Calculated properties

BaV2O6 (C222) | DD-r2SCANH with spin-orbit coupling | calculated band gap: 5.62 eV
tetragonal RbMnP (P4/nmm) | r2SCAN+rVV10 | density: 3.95 g/cm³ | cohesive energy: 3.27 eV/atom
orthorhombic KTiCl3 (Pnma) | r2SCAN+U+rVV10 | volume: 24.7 Å³ per atom
Mo3CoB3 (Cmcm) | DFT (r2SCAN) | volume: 10.2 Å³ per atom